ZnSe in F4̄3m (pure shear stress on the (111) plane in the [112̄] direction) was studied in HSE06 on r2SCAN geometries (remark: on a coarse k-mesh that may miss the band edges), where its bandgap at the r2SCAN peak stress equals 1.12 eV.

ZnTe in F4̄3m (pure shear stress on the (111) plane in the [112̄] direction) was studied in HSE06 on r2SCAN geometries (remark: on a coarse k-mesh that may miss the band edges), where its bandgap at the r2SCAN peak stress equals 0.00 eV.

BeTe in F4̄3m (pure shear stress on the (111) plane in the [1̄1̄2] direction) was studied in r2SCAN (remark: on a k-mesh that may miss the band edges), where its theoretical bandgap under a shear strain of 0% equals 2.38 eV, its theoretical bandgap under a shear strain of 1.4% equals 2.31 eV, its theoretical bandgap under a shear strain of 3.5% equals 2.20 eV, its theoretical bandgap under a shear strain of 7% equals 2.01 eV, its theoretical bandgap under a shear strain of 10.5% equals 1.81 eV and its theoretical bandgap under a shear strain of 14% equals 1.60 eV.

Within HSE06 on r2SCAN geometries, SiC in F4̄3m (under equibiaxial tensile strain in the (111) plane, relaxed along the normal) (remark: on a coarse k-mesh that may miss the band edges) is found to have a bandgap at the r2SCAN peak stress of 1.61 eV.

An ordered alloy formed by replacing 1 out of every 16 Ge atoms with Ti in Ge in Fd3̄m (F4̄3m Ge₁₅Ti cell, zero net charge, (111)[112̄] shear deformation with all other strains free to relax) was studied in HSE06 on r2SCAN geometries (remark: on a coarse k-mesh that may miss the band edges), where its bandgap between the highest occupied and lowest unoccupied states at the maximum of the r2SCAN stress–strain curve (zero if the guest species contributes free carriers) equals 0.00 eV.

Within HSE06 on r2SCAN geometries, ZrO₂ in Pca2₁ (polar orthorhombic structure with a > c > b, (110) plane sheared in the [001] direction, all other stresses relaxed to zero) (remark: on a coarse k-mesh that may miss the band edges) is found to have a bandgap at the r2SCAN peak stress of 5.44 eV.

Cleavage along the (110) plane of BP in F4̄3m (cleaved between atomic layers 1.60 Å apart, each surface terminated by both B and P) was studied in r2SCAN (remark: on a k-mesh that may miss the band edges), where its theoretical band gap at a rigid opening of 0.15 Å equals 1.39 eV, its theoretical band gap at a rigid opening of 0.3 Å equals 1.33 eV, its theoretical band gap at a rigid opening of 0.45 Å equals 1.21 eV, its theoretical band gap at a rigid opening of 0.6 Å equals 1.00 eV, its theoretical band gap at a rigid opening of 0.8 Å equals 0.71 eV and its theoretical band gap at a rigid opening of 1.05 Å equals 0.44 eV.

Within r2SCAN, cleavage on the (101) plane of HfO2 in P21/c (baddeleyite structure, axes a < b < c, β = 100°, cut between atomic planes 1.10 Å apart, with O outermost on both sides) (remark: on a k-mesh that may miss the band edges) is found to have a theoretical band gap at a rigid opening of 0.15 Å of 4.60 eV, a theoretical band gap at a rigid opening of 0.3 Å of 4.54 eV, a theoretical band gap at a rigid opening of 0.45 Å of 4.50 eV, a theoretical band gap at a rigid opening of 0.51 Å of 4.48 eV, a theoretical band gap at a rigid opening of 0.6 Å of 4.46 eV and a theoretical band gap at a rigid opening of 0.8 Å of 4.39 eV.

Cleavage through a sheet of Te on N sites in the (10-10) plane of AlN in P63mc (wurtzite structure, 1.62 Te per nm² or 1 per 4 primitive cells of the plane, neutral cell, cut between atomic planes 1.79 Å apart, with Al and N outermost on both sides) was studied in r2SCAN (remark: on a k-mesh that may miss the band edges), where its theoretical electronic band gap (cleaved without relaxation, surfaces far apart) equals 0.00 eV.

Within r2SCAN, cleavage along the (110) plane of SrTiO₃ in Pm3̄m (ideal cubic perovskite, cut sharing one atomic plane between the two sides, O terminating both halves) (remark: in r2SCAN the structure is unstable, or nearly so, even before it's strained; this cut was chosen for its relaxed work, and a flat one may break fewer bonds; on a k-mesh that may miss the band edges) is found to have a theoretical band gap at a rigid opening of 1.05 Å of 1.59 eV, a theoretical band gap at a rigid opening of 1.4 Å of 1.47 eV, a theoretical band gap at a rigid opening of 1.9 Å of 1.34 eV, a theoretical band gap at a rigid opening of 2.6 Å of 1.27 eV and a theoretical band gap at a rigid opening of 3.6 Å of 1.25 eV.

SrF2 in Fm-3m (fluorite-type structure, in tension along [100], other stresses relaxed) was studied in HSE06 on r2SCAN geometries (remark: past the first instability in r2SCAN; on a coarse k-mesh that may miss the band edges), where its bandgap at the r2SCAN peak stress equals 4.04 eV.

Cleavage on the (10-11) plane of LiNbO3 in R3c (LiNbO3-type structure, a corrugated cut whose sides interlock by 0.60 Å, with O outermost on both sides) was studied in r2SCAN (remark: this cut was chosen for its relaxed work, and a flat one may break fewer bonds; on a k-mesh that may miss the band edges), where its theoretical band gap at a rigid opening of 1.05 Å equals 2.67 eV, its theoretical band gap at a rigid opening of 1.4 Å equals 2.46 eV, its theoretical band gap at a rigid opening of 1.9 Å equals 2.08 eV, its theoretical band gap at a rigid opening of 2.6 Å equals 1.73 eV and its theoretical band gap at a rigid opening of 3.6 Å equals 1.40 eV.

TiO₂ in I4₁/amd (anatase structure, uniaxial tension along [110], all other stress components relaxed) was studied in r2SCAN (remark: on a k-mesh that may miss the band edges; past the first instability in r2SCAN), where its theoretical band-gap energy at 22.5% tensile elongation equals 1.58 eV, its theoretical band-gap energy at 25% tensile elongation equals 1.48 eV, its theoretical band-gap energy at 27.5% tensile elongation equals 1.39 eV, its theoretical band-gap energy at 30% tensile elongation equals 1.31 eV, its theoretical band-gap energy at 32.5% tensile elongation equals 1.25 eV and its theoretical band-gap energy at 35% tensile elongation equals 1.18 eV.

Within r2SCAN, an ordered alloy formed by replacing 1 out of every 8 In atoms with C in InP in F4̄3m (charge-neutral In₇CP₈ cell with R3m symmetry, under [111] uniaxial tensile stress, remaining stresses zero) (remark: the cell distorts with no load, and only one orientation of that was followed; on a k-mesh that may miss the band edges) is found to have a theoretical band gap at 12.5% tensile strain (highest occupied to lowest unoccupied level, zero if the solute adds carriers) of 0.00 eV, a theoretical band gap at 15% tensile strain (highest occupied to lowest unoccupied level, zero if the solute adds carriers) of 0.00 eV, a theoretical band gap at 16.7% tensile strain (highest occupied to lowest unoccupied level, zero if the solute adds carriers) of 0.00 eV, a theoretical band gap at 17.5% tensile strain (highest occupied to lowest unoccupied level, zero if the solute adds carriers) of 0.00 eV and a theoretical band gap at 18.1% tensile strain (highest occupied to lowest unoccupied level, zero if the solute adds carriers) of 0.00 eV.

(111) cleavage through a layer of substitutional As on Si sites in Si in Fd3̄m (As areal density 3.9 nm⁻², i.e. 1 per 2 in-plane primitive cells, uncharged cell, interlayer spacing 2.36 Å at the cut) was studied in r2SCAN (remark: on a k-mesh that may miss the band edges), where its theoretical band gap at a rigid opening of 0.25 Å equals 0.00 eV, its theoretical band gap at a rigid opening of 0.45 Å equals 0.00 eV, its theoretical band gap at a rigid opening of 0.65 Å equals 0.00 eV, its theoretical band gap at a rigid opening of 0.9 Å equals 0.00 eV, its theoretical band gap at a rigid opening of 1.4 Å equals 0.00 eV and its theoretical band gap at a rigid opening of 2.2 Å equals 0.16 eV.

Within RPBE on rescaled r2SCAN geometries, a freestanding [0001]-oriented nanowire, 0.58 nm in diameter, of Ti in P6₃/mmc (7 atoms per period) (remark: partly reconstructed from the ideal cut; a lower magnetic state may have been missed) is found to have a theoretical E_g of 0.04 eV. When undoped Ti (hexagonal) is measured, the band gap is 0 eV (a metal, no gap).